Computed values

trigonal Ti$_2$Rh$_3$Cu [P-3m1], neutral missing copper atom, 36-atom supercell, elemental reference states by HSE06 (remark: doubtful: it includes the strain energy of another functional's geometry) -> ΔE$_f$ 1.39 eV
rhombohedral LaFAt$_2$ [R3m], nanosheet, N = 4 layers by r2SCAN+D3(BJ) (remark: doubtful: the result may have an error that comes from the set-up or the analysis) -> electron affinity χ 3.52 eV
CsNaTe [P4/nmm] by MVS -> calculated VBM–CBM gap 3.29 eV
Hf3CP [Cmcm], B substituting for C, 1 in 6 by HSE06 -> DOS near E$_F$ (about ±0.4 eV) 0.311 states/eV per atom
tetragonal Sr$_2$NiTaO$_6$ [I4/m], neutral missing oxygen atom (6-fold site), supercell of 40 atoms by HSE06 -> DOS near E$_F$ (about ±0.4 eV) 0.080 states/eV per atom, spin polarization P close to the Fermi level 99.90 %, net spin magnetisation per cell 6 Bohr magnetons, maximum local spin moment 1.577 Bohr magnetons
Au7Sb3 [P-1], neutral Au-on-Sb antisite (10-fold site), 30-atom cell, Au-rich by HSE06 (remark: doubtful: it includes the strain energy of another functional's geometry) -> ΔE$_f$ 0.02 eV
orthorhombic NiSbAs [Pmn2$_1$], neutral nitrogen interstitial, 24-atom supercell, elemental reference states by SOGGA (remark: doubtful: it includes the strain energy of another functional's geometry) -> ΔE$_f$ 1.93 eV
orthorhombic BeZn$_4$Se$_3$Te$_2$(100) surface [Imm2], film 6.1 angstroms in thickness by HSE06 -> calculated VBM–CBM gap 2.23 eV
SrN [C2/m], (110) surface, 9.0 Å film by MS1 (remark: doubtful: it includes the strain energy of another functional's geometry) -> surface energy σ 0.75 J m⁻²
Cd6HgSeTe6 [R3m], Br substituting for Te (site 4 of 6), 1 in 18 by LDA (remark: doubtful: it includes the strain energy of another functional's geometry) -> substitutional energy -0.02 eV
tetragonal Hf$_2$NiZnN(100) surface [P4/nmm], film 11.9 angstroms in thickness by PBEsol -> surface energy σ 1.80 J m⁻²
Ag3PTe4 [Pmn21], (100) surface, 8.6 Å film by HSE03 (remark: doubtful: it includes the strain energy of another functional's geometry) -> surface energy σ 0.15 J m⁻²
B13C2 [R-3m] by BEEF-vdW -> DOS near E$_F$ (about ±0.4 eV) 0.223 states/eV per atom
orthorhombic Sr$_2$Ga$_3$ [Cmcm] by r2SCAN+D3(BJ) -> ΔH$_f$ -0.56 eV/atom
orthorhombic BiF$_2$Cl(001) surface [Cmcm], film 3.6 angstroms in thickness by HSEsol (remark: doubtful: it includes the strain energy of another functional's geometry) -> surface energy σ 0.27 J m⁻²
tetragonal LaTa$_2$Ru$_3$(110) surface [P4/mmm], film 8.9 angstroms in thickness by HSEsol+SOC -> calculated VBM–CBM gap 0.00 eV
Ti2WSi2 [P4/mbm], neutral Si vacancy, 30-atom cell by HISS -> DOS near E$_F$ (about ±0.4 eV) 0.331 states/eV per atom
tetragonal Hf$_3$Te$_2$ [I4/mmm], sulfur dopant on a tellurium site, 25% S doping by r2SCAN+D3(BJ) -> a-axis length 3.613 Å, c-axis lattice parameter 18.14 Å, mean distance between the dopant and its 5 nearest neighbours 2.664 Å, relative variation of the volume per atom -4.052 %
monoclinic MnPt$_3$Ni$_8$ [P2/m], neutral missing nickel atom (site 5 of 5), supercell of 24 atoms by PBEsol -> DOS near E$_F$ (about ±0.4 eV) 1.479 states/eV per atom, spin polarization P close to the Fermi level -29.57 %, net spin magnetisation per cell 17.18 Bohr magnetons, maximum local spin moment 3.259 Bohr magnetons
Ga7HgP4As4 [P1], far pair by r2SCAN -> a-axis length 9.634 Å, b-axis lattice constant 9.637 Å, c-axis lattice parameter 9.634 Å, shortest Hg···Hg pair distance d$_{min}$ 5.722 Å
Ca5Ge3O [Fmmm], In substituting for Ge (site 3 of 3), 1 in 12 by HSE06 -> DOS near E$_F$ (about ±0.4 eV) 0.378 states/eV per atom
hexagonal CaRh$_3$Sn$_2$ [P6mm], neutral missing rhodium atom, 36-atom supercell, elemental reference states by PET-MAD-S 1.6 (machine-learned potential) -> ΔE$_f$ 1.05 eV
tetragonal gadolinium vanadate (GdVO$_4$) [I4$_1$/a] by PBEsol -> a-axis length 5.046 Å, c-axis lattice parameter 11.29 Å
monoclinic Pd$_4$Au$_3$Sn$_2$(001) surface [C2/m], film 8.4 angstroms in thickness by r2SCAN -> mean nearest-neighbour distance 2.777 Å, distance between the top and bottom atomic planes of the slab 7.175 Å, smallest interatomic separation 2.770 Å